MoGeO2 (space group C2/m), with the lattice vectors of MoSnO2
functional: DFT-LDA
remark: doubtful: the run may have ended in a false, metastable or unconverged electronic or spin state
DOS near EF (about ±0.4 eV): 0.838 states/eV per atom
highest spin magnetic moment among all atomic sites: 0.000 Bohr magnetons

Nb11Ni (space group Immm)
functional: HSE06 hybrid DFT
DOS near EF (about ±0.4 eV): 0.813 states/eV per atom

HfAlB4 (space group P6/mmm), periodic 2/2 multilayer
functional: r2SCAN+SOC
DOS near EF (about ±0.4 eV): 0.155 states/eV per atom

niobium tetrafluoride (space group P21/c), with the lattice vectors of VF4
functional: r2SCAN meta-GGA
DOS near EF (about ±0.4 eV): 0.484 states/eV per atom

Mn2SnSi (space group Cmmm)
functional: DFT (PBEsol)
DOS near EF (about ±0.4 eV): 0.968 states/eV per atom
spin polarization near EF: -33.14 %
largest normal-mode wavenumber at the simulation cell's Brillouin-zone center: 335.5 1/cm
highest spin magnetic moment among all atomic sites: 1.094 Bohr magnetons

FeRu2Co3Ga6 (space group C2/m)
functional: SOGGA11
DOS near EF (about ±0.4 eV): 0.928 states/eV per atom
alloy formation enthalpy from the P4/mmm parent compounds FeCoGa2 and RuCoGa2: 2.914 meV atom⁻¹

LaZnHfAs3 (space group P21/m)
functional: r2SCAN meta-GGA
DOS near EF (about ±0.4 eV): 0.113 states/eV per atom

Mg2Ta2IBr7 (space group Cm)
functional: BEEF-vdW
DOS near EF (about ±0.4 eV): 0.399 states/eV per atom

Si3C (space group P3m1)
functional: DFT-LDA
DOS near EF (about ±0.4 eV): 0.177 states/eV per atom

In4NP2As (space group Pmm2)
functional: r2SCAN meta-GGA
DOS near EF (about ±0.4 eV): 0.032 states/eV per atom

Pd4ZnCuAl2 (space group Cmmm)
functional: DFT (PBEsol)
DOS near EF (about ±0.4 eV): 0.313 states/eV per atom
isotropic shear modulus μ (Hill approximation): 63.02 GPa
E_VRH: 169.0 GPa
largest normal-mode wavenumber at the simulation cell's Brillouin-zone center: 296.6 1/cm
alloy formation enthalpy from the I4/mmm parent compounds Pd2CuAl and Pd2ZnAl: 1.795 meV atom⁻¹
Poisson's ratio (Voigt–Reuss–Hill average): 0.341

ZrNbTiN3 (space group P-3m1)
functional: vdW-DF
DOS near EF (about ±0.4 eV): 0.328 states/eV per atom

CoCu3 (space group C2/m)
functional: HSE06 hybrid DFT
DOS near EF (about ±0.4 eV): 0.277 states/eV per atom
spin polarization near EF: -21.88 %
highest spin magnetic moment among all atomic sites: 2.162 Bohr magnetons

LaLuAg2Cu2Zn6 (space group Imm2), +1.6% biaxial strain in (010), no Poisson relaxation
functional: r2SCAN+SOC
DOS near EF (about ±0.4 eV): 0.463 states/eV per atom

La2Sc3P4As (space group Imm2)
functional: HSE06 hybrid DFT
DOS near EF (about ±0.4 eV): 0.075 states/eV per atom
alloy formation enthalpy from the Immm parent compounds La5P4As and Sc5P4As: 133.0 meV atom⁻¹

Ta2V2Si4SbP3 (space group I4mm)
functional: HISS
DOS near EF (about ±0.4 eV): 0.142 states/eV per atom
alloy formation enthalpy from the P4mm parent compounds TaVSi2Sb2 and TaVSi2P2: 93.67 meV atom⁻¹

VIr5 (space group Cmmm)
functional: HSE06 hybrid DFT
DOS near EF (about ±0.4 eV): 0.509 states/eV per atom

HfV2AlIn3 (space group Fmm2)
functional: DFT (PBEsol)
DOS near EF (about ±0.4 eV): 0.622 states/eV per atom
isotropic shear modulus μ (Hill approximation): 57.89 GPa
E_VRH: 149.9 GPa
largest normal-mode wavenumber at the simulation cell's Brillouin-zone center: 323.3 1/cm
alloy formation enthalpy from the I4/mmm parent compounds HfV2In4 and HfV2Al4: 16.29 meV atom⁻¹
Poisson's ratio (Voigt–Reuss–Hill average): 0.294

Ti2CN (space group P-3m1)
functional: WC
DOS near EF (about ±0.4 eV): 0.289 states/eV per atom

ZrTiTa4Mo6 (space group C2/m), under an applied pressure of 7.5 GPa
functional: WC
DOS near EF (about ±0.4 eV): 0.973 states/eV per atom

Cu2VTe4 (space group P-42m)
functional: r2SCAN meta-GGA
DOS near EF (about ±0.4 eV): 0.644 states/eV per atom

MgY3Ga2 (space group P4/mmm)
functional: DFT (PBEsol)
DOS near EF (about ±0.4 eV): 0.671 states/eV per atom

Nb2Mo2SSe7 (space group P3m1)
functional: rVV10
DOS near EF (about ±0.4 eV): 0.425 states/eV per atom
isotropic shear modulus μ (Hill approximation): 25.35 GPa
E_VRH: 64.84 GPa
C11: 148.7 GPa
C12: 46.83 GPa
C13: 12.44 GPa

Sr2Mo4Si3GeC2 (space group I4mm)
functional: vdW-DF-cx
DOS near EF (about ±0.4 eV): 0.481 states/eV per atom

Hf2ZrSnSe2S6 (space group Cm)
functional: rVV10
DOS near EF (about ±0.4 eV): 0.204 states/eV per atom
isotropic shear modulus μ (Hill approximation): 19.60 GPa
E_VRH: 49.78 GPa
largest normal-mode wavenumber at the simulation cell's Brillouin-zone center: 306.9 1/cm
alloy formation enthalpy from the C2/m parent compounds Hf2ZrSnSe8 and Hf2ZrSnS8: 2.278 meV atom⁻¹
Poisson's ratio (Voigt–Reuss–Hill average): 0.270

La4Ga2Si5Ge (space group C2)
functional: r2SCAN meta-GGA
DOS near EF (about ±0.4 eV): 0.383 states/eV per atom
largest normal-mode wavenumber at the simulation cell's Brillouin-zone center: 417.8 1/cm
alloy formation enthalpy from the Imm2 parent compounds La2GaSi3 and La2GaGe3: 0.230 meV atom⁻¹

Mn6Bi3SeS2 (space group C2/m)
functional: DFT (PBEsol)
DOS near EF (about ±0.4 eV): 0.638 states/eV per atom
spin polarization near EF: -18.46 %
isotropic shear modulus μ (Hill approximation): 37.54 GPa
E_VRH: 94.97 GPa
largest normal-mode wavenumber at the simulation cell's Brillouin-zone center: 330.1 1/cm
highest spin magnetic moment among all atomic sites: 3.305 Bohr magnetons

nickel digermanide (space group Fm-3m)
functional: optPBE-vdW
remark: doubtful
DOS near EF (about ±0.4 eV): 0.389 states/eV per atom

PtRh4Au4 (space group I4/mmm)
functional: DFT (PBEsol)
remark: doubtful
DOS near EF (about ±0.4 eV): 1.378 states/eV per atom

SnGe5P6 (space group Cm), under an applied pressure of 6 GPa
functional: r2SCAN meta-GGA
DOS near EF (about ±0.4 eV): 0.089 states/eV per atom

LaCoAgSi2 (space group F222)
functional: LDA (VWN)
DOS near EF (about ±0.4 eV): 0.769 states/eV per atom
spin polarization near EF: -33.28 %
highest spin magnetic moment among all atomic sites: 0.892 Bohr magnetons

CuAgIn4Sn4 (space group Amm2)
functional: HSE06 hybrid DFT
DOS near EF (about ±0.4 eV): 0.402 states/eV per atom